Calculations on an O atom (of a hydroxyl; neighbours Zn at 2.02 Å (which has 4 O), In at 2.09 Å (5 O); H at 0.982 Å; 0.98 Å from the defect) at interstitial H (charge -1; as a hydroxyl; nearest metals Zn at 2.4 Å, In at 2.6 Å, In at 2.6 Å, In at 2.9 Å and Zn at 3.2 Å) in a-InGaZnO₄ at a low density of 4.75 g/cm³ with LAK on r2SCAN geometries (remark: such values missed their lab check; a learned potential made the glass; it may ionize in a larger cell; metals trap two of the electrons, and in HSE06 such forms are almost never as stable as charge +1) yield a ¹⁷O NMR quadrupolar coupling parameter C_Q of -5.75 MHz and an electric-field-gradient (EFG) asymmetry η of 0.71.